HSE06-D3(BJ)//r2SCAN+rVV10 run on a-HfO2 (6.7 OH/nm²), reaction iPrOH → OiPr* + H* (by O-H scission; iPrOH = isopropanol), cell footprint 1.19 nm² (remark: r2SCAN+rVV10 missed its lab check on barriers; one patch of a glass that a learned potential made) finished: activation barrier (from the adsorbed state) = 0.61 eV, transition-state energy (relative to the separated reactants) = -0.64 eV
r2SCAN with a full core hole run on a-InGaZnO4 at a low density of 5.24 g/cm³, random O atom, no defects introduced (remark: such values missed their lab check; a learned potential made the glass) finished: centroid of the O K-edge absorption (over 528 to 548 eV, with 1 eV broadening, calibrated to ZnO's measured peak, mean over the 3 sites where it's bonded to 2 Ga and 1 Zn) = 538.75 eV, centroid of the O K-edge absorption (over 528 to 548 eV, with 1 eV broadening, calibrated to ZnO's measured peak, mean over the 3 sites where it's bonded to 2 In and 2 Zn) = 538.44 eV, centroid of the O K-edge absorption (over 528 to 548 eV, with 1 eV broadening, calibrated to ZnO's measured peak, mean over the 3 sites where it's bonded to 1 In and 2 Ga) = 538.43 eV, centroid of the O K-edge absorption (over 528 to 548 eV, with 1 eV broadening, calibrated to ZnO's measured peak, mean over the 8 sites where it's bonded to 1 In, 1 Ga and 1 Zn) = 538.43 eV
PBEsol ΔSCF on r2SCAN+rVV10 geometries run on bare (111)-oriented aluminum surface, Cl atom (bonded to B, and to Al of the surface; one of 2 alike) of intact adsorbed BCl3, θ = 0.91 nm⁻² (remark: its lab check passed, but had no case like this) finished: core-level Cl 2p3/2 binding energy (from the Fermi level, calibrated to one measured line) = 199.48 eV
rev-vdW-DF2 run on elementary step TiHF3* → TiF3* + H* on the Al-terminated (110) surface of γ-TiAl (remark: the saddle is mainly another motion than the bond's breaking) finished: Ti-H distance in the transition state (breaking bond) = 2.35 Å, magnitude of the transition state's imaginary frequency (rigid slab) = 65 cm-1, net Bader charge on the adsorbate in the transition state = -1.82 e, zero-point correction to the forward barrier = -0.02 eV
HSE06 on r2SCAN geometries run on a-InGaZnO (In:Ga:Zn = 2:3:1), In atom (neighbours O at 2.14, 2.20, 2.23 and 2.39 Å; nearest metal Zn at 3.21 Å; 1.85 Å from the defect) with the most spin in its sphere at an O vacancy (charge +1; the missing O was bonded to 1 In, 1 Ga and 1 Zn; nearest metals In at 1.9 Å, Zn at 2.3 Å, Ga at 2.6 Å, In at 3.0 Å and In at 3.2 Å) (remark: not checked against measurements; a learned potential made the glass; this method's Ga and In couplings were 30 to 70% too small in two measured radicals; the isotropic part lacks core polarization; this form is never the stable one in HSE06) finished: isotropic ¹¹⁵In hyperfine coupling = 7023 MHz, principal ¹¹⁵In hyperfine value (smallest in size) = 6923 MHz, principal ¹¹⁵In hyperfine value (middle in size) = 6926 MHz, principal ¹¹⁵In hyperfine value (largest in size) = 7220 MHz
scalar-relativistic r2SCAN run on isolated neutral H–As atom pair, most stable electronic state found within the spin-unrestricted approach finished: net number of unpaired spins (0.6 Å apart) = 2, net number of unpaired spins (0.7 Å apart) = 2, net number of unpaired spins (0.8 Å apart) = 2, net number of unpaired spins (0.9 Å apart) = 2, net number of unpaired spins (1 Å apart) = 2, net number of unpaired spins (1.1 Å apart) = 2
hybrid DFT (HSE06) run on α-Al2O3 (R-3c, #167), substitutional Rh on the Al site (RhAl), atoms exchanged with reservoirs of the pure elements (remark: a hybrid suits this metal reservoir poorly; not checked against measurements) finished: formation energy with Fermi level in mid gap = 6.03 eV, most stable charge with Fermi level in mid gap = 0.00 e, formation energy with Fermi level at valence band top (charge +2) = 4.12 eV, formation energy with Fermi level at valence band top (charge +1) = 4.44 eV, formation energy with Fermi level at valence band top (charge 0) = 6.03 eV, formation energy with Fermi level at valence band top (charge -1) = 11.38 eV
HISS run on N-Si2 dangling bond near the polar GaN/Si3N4 interfaces, Ga-face (0001) GaN/a-Si3N4 interface 1, 3.3 Å into the Si3N4 (remark: one site in one model; one charge is only metastable; the glass itself may hold the carrier; the same calculation in HSE06 missed its lab check) finished: transition level above valence band of GaN (+1/0) = 0.32 eV